Computed values

At the HSE06 at r2SCAN's lattice level, Na$_{Ga}$ in GaN (charge 0, Cs but nearly C3v symmetry, local vibrational mode: the 3rd highest of 4, in a phonon gap) (remark: its lab check passed, but had no case like this) shows an ω$_{harm}$ of 455 1/cm.
At the rev-vdW-DF2 level, the band of the O-H stretch of weakly hydrogen-bonded OH bonded to Hf and Si (one mode per cell) at the reacting site after the step Ta-O-H* + HfCl4 → Ta-O-HfCl3* + HCl (earlier: TaCl5 binds at O-H and loses Cl as HCl, then H2O replaces the grafted group's Cl with OH, releasing HCl (four times)) on (101)-oriented alpha-cristobalite SiO$_{2}$ with 4.9 Q3 Si-OH surface sites per nm² (lateral cell size 1.6 nm²) (remark: such values missed their lab check in r2SCAN+rVV10; the product may have lower forms) shows a harmonic vibrational wavenumber ν̃ of 3409 1/cm.
According to r2SCAN+rVV10, the band of the antisymmetric Si-C stretch of CH3 bonded to Ru and Si (one mode per cell) at the reacting site before the step SiMe3* → SiMe2* + Me* (earlier: SiMe3(NMe2) dissociates at its bond to NMe2) on pristine Ru(0001) slab (lateral cell size 1.0 nm²) (remark: such values missed their lab check in r2SCAN+rVV10) has a harmonic vibrational wavenumber ν̃ of 613 1/cm and a harmonic vibrational frequency upon H-to-D isotopic substitution of 578 1/cm.
At the r2SCAN+rVV10 level, the band of the C-C stretch of CH3 bonded to C (mixed with the skeletal bend at C bonded to three C and Hf; 2 modes per cell) at the reacting site after the step Si-H* + Hf(MeCp)2Me(OMe) → Si-Hf(MeCp)2(OMe)* + CH4 on H-terminated Si(100)-(2×1) (one H per dimer atom) (lateral cell size 1.2 nm²) (remark: the product may have lower forms) shows an ω$_{harm}$ (intensity-weighted mean) of 644 1/cm and a harmonic vibrational frequency upon H-to-D isotopic substitution of 584 1/cm.
According to hybrid DFT (HSE06), the C$_{Ge}$-F$_{i}$ complex in Ge (at the measured lattice, charge -1, C2v symmetry, local vibrational mode: the 3rd highest of 3) (remark: the cell may be too small) has a harmonic mode frequency ω (64-site supercell, Brillouin zone sampled at one point) of 493 1/cm.
According to rev-vdW-DF2, the band of the symmetric Mo-O stretch of O bonded to C and two Mo (mixed with the Mo-C stretch of C bonded to Co, three Mo and O; one mode per cell) at the reacting site after the step CoCp(CO)2 → Co(C5H5)(CO)* + CO* on pristine Mo(110) slab (lateral cell size 1.1 nm²) (remark: such values missed their lab check in r2SCAN+rVV10; the product may have lower forms) has a harmonic vibrational wavenumber ν̃ of 339 1/cm.
According to rev-vdW-DF2, the band of the bend of OH bonded to Ga and In (the 3rd highest in wavenumber of 3 such; one mode per cell) at the reacting site after the step O-H* + O-SiH2(NEt2)* → (O)2SiH2* + HNEt2 (earlier: SiH2(NEt2)2 binds at O-H and loses NEt2 as HNEt2) on amorphous InGaZnO$_{4}$ with a surface OH density of 6.9 nm⁻² (lateral cell size 1.2 nm²) (remark: such values missed their lab check in r2SCAN+rVV10; one small patch, and a learned potential made the glass; the product may have lower forms) has a harmonic vibrational wavenumber ν̃ of 821 1/cm.
At the PBEsol at r2SCAN's lattice level, Zr on Hf's site next to interstitial H in HfO2 in Pca21 (charge -1, C1 symmetry, local vibrational mode: the 2nd highest of 3) shows an ω$_{harm}$ of 1302 1/cm.